Simulation summary

PBEsol predicts that the band of the torsion of OH bonded to Hf (one mode per cell) at the reacting site after the step Hf-O-H* + SiH3(NiPr2) → Hf-O-SiH3* + HNiPr2 (earlier: HfCl4 binds at O-H and loses Cl as HCl, then H2O replaces the grafted group's Cl with OH, releasing HCl (three times)) on α-cristobalite SiO2(101) surface with 4.9 single silanol groups per nm² (in-plane cell area of 1.6 nm²) (remark: not checked against measurements; the product may have lower forms; less sure, as it couples to atoms that were held) has an infrared intensity (per cell, field normal to the surface) of 4.1 km/mol.

PBEsol gives the band of the twist of BH2 bonded to two Si (mixed with the wag of H bonded to B and Si; one mode per cell) at the reacting site after the step B2H6(g) → BH3* + BH3(g) (at the two atoms of one dimer (bare Si and bare Si)) on otherwise H-covered Si(001)-2×1 (2.4 nm² cell) (remark: not checked against measurements; the product may have lower forms; rough, from few k-points) an infrared intensity (per cell, summed over both in-plane directions) of 0.0 km/mol.

PBEsol gives the band of the antisymmetric N-H stretch of NH2 bonded to Hf (one mode per cell) at the reacting site after the step N-HfCl3* + NH3 → N-HfCl2(NH2)* + HCl (earlier: HfCl4 binds at N-H and loses Cl as HCl) on β-Si3N4(0001) with surface densities of 6.0 nm⁻² for NH2 and 6.0 nm⁻² for NH (in-plane cell area of 1.5 nm²) (remark: not checked against measurements; the product may have lower forms) an infrared intensity (per cell, field normal to the surface) of 0.2 km/mol.

PBEsol gives the band of the Si-Si stretch of SiH3 bonded to Si (one mode per cell) at the reacting site after the step Si2H6(g) → Si2H5* + H* (at neighbouring atoms of two dimers in one row (bare Ge and bare Ge)) on (2×1) reconstruction of clean Ge(001) (in-plane cell area of 2.6 nm²) (remark: not checked against measurements; the product may have lower forms; rough, from few k-points) an infrared intensity (per cell, summed over both in-plane directions) of 0.1 km/mol.

r²SCAN+rVV10 predicts that the band of the Si-H stretch of SiH bonded to three C (one mode per cell) at the reacting site before the step Cl* + H* → HCl(g) (at two neighbouring top atoms (Si-Cl and Si-H)) on otherwise H-covered 4H-SiC(0001) (1.0 nm² cell) (remark: not checked against measurements) has an infrared intensity (per cell, field normal to the surface) of 13 km/mol.

rev-vdW-DF2 predicts that the band of the N-H stretch of hydrogen-bonded NH2 bonded to Al (3 modes per cell) on AlN(0001) with three NH2 and one NH3 per four surface Al atoms (one adsorbate on each) (in-plane cell area of 1.0 nm²) (remark: not checked against measurements; the slab has an unscreened polarization field) has an infrared intensity (per cell, field normal to the surface) of 0.1 km/mol.

r²SCAN+rVV10 predicts that the band of the bend of OH bonded to Hf (one mode per cell) at the reacting site after the step (O)2HfCl2* + H2O → (O)2HfCl(OH)* + HCl (earlier: HfCl4 binds at O-H and loses Cl as HCl, then the grafted group loses Cl as HCl to another O-H) on hydroxylated m-HfO2(-111) (2.3 terminal OH and 2.3 μ-OH per nm²) (in-plane cell area of 1.3 nm²) (remark: not checked against measurements; the product may have lower forms) has an infrared intensity (per cell, field normal to the surface) of 17 km/mol.

r²SCAN+rVV10 gives the band of the bend of OH bonded to two Al (the 2nd highest in wavenumber of 3 such; 2 modes per cell) at the reacting site after the step O-H* + SiMe3(NMe2) → O-SiMe3* + HNMe2 on hydroxylated (0001) surface of α-Al2O3 at a bridging OH coverage of 15.3 nm⁻² (in-plane cell area of 1.4 nm²) (remark: not checked against measurements; the product may have lower forms; less sure, as it couples to atoms that were held) an infrared intensity (per cell, field normal to the surface) of 4.4 km/mol.